Neutral interstitial indium in Y$_{4}$Ni$_{2}$InSn$_{4}$ in P$\bar{1}$ (33-atom simulation cell) was studied in r²SCAN, where its largest host-atom relaxation distance equals 1.430 Å. The (110) face of Ru$_{2}$AuAl$_{3}$ in P4/mmm (thickness t = 6.5 Å) was studied in HSE06, where its vacuum work function equals 4.80 eV. Within SG4, Hf substituting for Ta (site 2 of 3) in ZrTaC2 in P3m1 (1 in 9) (remark: doubtful: it includes the strain energy of another functional's geometry) is found to have an energy of substitution of -0.74 eV. A neutral In-on-Al antisite (site 2 of 2) in In2Al3P5 in I-4m2 (30-atom cell) was studied in r²SCAN, where its computed widest gap in the density of states around E$_{F}$ equals 1.765 eV and its computed energy gap between occupied and unoccupied states equals 1.765 eV.